Simulation summary

r2SCAN+rVV10 run on amorphous SiOCN with 11% H (modelled as Si40O40N18C10H14), reaction Si-C + HBr → Si-Br + H-C of one molecule with one Si-C bond, at one 1.84 Å bond picked as typical, with the attacked Si bonded to 1 O and 3 C, and the leaving C to 2 H and 2 Si at angles of 105°, 109° and 114° to the bond (remark: this method missed its lab check on reaction energies; the glass is a bond-switching model) finished: ΔG_r (T = 25 °C, p_i = 1 bar for every gas) = 1.40 eV, ΔG_r (T = 400 °C, p_i = 1 bar for every gas) = 2.00 eV, ΔG_r (T = 900 °C, p_i = 1 bar for every gas) = 2.78 eV
r2SCAN on HSE06 geometries run on baddeleyite-type HfO₂, Lu-on-Hf substitution (Lu_{Hf}), charge 0, spin 1/2, about C1 symmetry, nucleus: O with 2 Hf at 2.11 to 2.21 Å and 1 Lu at 2.25 Å, with the most spin (remark: a lower, rearranged state exists; in a test radical the isotropic part was over 25% off the all-electron value) finished: isotropic ¹⁷O hyperfine constant A_iso = -74.7 MHz, anisotropic part b of the ¹⁷O hyperfine interaction (A∥ = a_iso + 2b) = -95.8 MHz
r²SCAN run on amorphous phase of In-Ga-Zn-O with 2:1:2 cation stoichiometry, metal atom (of those within 4 Å) whose 1s level changes most at an O vacancy (charge +2) (remark: such values missed their lab check; a learned potential made the glass; some sites include a lasting rearrangement of the glass) finished: average magnitude of C_Q(⁶⁷Zn) over 12 such Zn sites = 29.2 MHz, minimum absolute nuclear quadrupole coupling constant C_Q of zinc-67 among 12 sites where that atom is zinc = 17.6 MHz, largest absolute ⁶⁷Zn NQCC (C_Q) of 12 sites with Zn in that position = 52.2 MHz, ⁶⁷Zn C_Q magnitude std. dev. (1σ, 12 Zn sites) = 13.5 MHz, average of abs(C_Q) for zinc-67 over the 3 sites where it is bound to 3 O = 50.7 MHz, average of abs(C_Q) for zinc-67 over the 9 sites where it is bound to 4 O = 22.0 MHz
LAK with a full core hole on r2SCAN geometries run on indium gallium oxide (amorphous, 3 In per 1 Ga), O atom (neighbours In at 2.14 Å (which has 4 O), In at 2.15 Å (5 O), In at 2.29 Å (5 O), In at 2.37 Å (6 O)), undefected host, quenched structure no. 6, broadening width 1 eV, energies corrected to reproduce the experimental peak in ZnO (remark: not checked against measurements; a learned potential made the glass) finished: O K-edge absorption cross section at the 1st of 3 peaks = 1.50 Mb, peak absorption cross section at the oxygen K edge (2nd peak out of 3) = 0.62 Mb, O K-edge absorption cross section at the 3rd of 3 peaks = 0.49 Mb